DFT results

* Br-terminated Si(100)-(2×1), one Br per dimer atom, etch step (*Si)2SiBr2 + HBr(g) → (*Si)SiBr3 + *SiH (HBr breaking the Si-Si back bond; once the site has reacted with 1 Br2), 1.18 nm² surface cell: r2SCAN+rVV10 (remark: includes the strain of a crowded layer; one ligand starts as a bridge to another atom; other bonds change too) zero-point contribution to the reaction energy, referenced to the separated reactants and taken to the product 0.06 eV
* clean Si(001)-(2×1), reaction PH3(g) → PH2* + H* (dissociative adsorption; PH2 goes to the Si atom and H to the Ge atom) at neighbouring atoms of two dimers in one row (bare Si and bare Ge), 2.36 nm² surface cell: r2SCAN+rVV10 (remark: a state with two lone dangling bonds may have a lower, spin-polarized form) ΔE_ZPE of the product state, referenced to the separated reactants 0.05 eV
* amorphous HfO2, reaction Hf-O + HF → Hf-F + H-O of one molecule with one Hf-O bond, at one 2.25 Å bond picked as typical, with the attacked Hf bonded to 7 O, and the leaving O to 4 Hf at angles of 94°, 102° and 125° to the bond: r2SCAN+rVV10 (remark: a learned potential made the glass; other bonds change too; the molecule splits at another bond first) zero-point contribution to the energy of reaction (referenced to the isolated molecule and pristine glass) 0.09 eV
* H-terminated Si(001)-(2×1) with one subsurface C atom directly below the reaction site, reaction BH3(g) + H* → BH2* + H2(g) (exchange with a surface group; the two bonds swap partners) at a surface Si atom, 2.36 nm² surface cell: r2SCAN+rVV10 zero-point vibrational energy (ZPVE) correction to the reaction energy between separated reactants and separated products -0.08 eV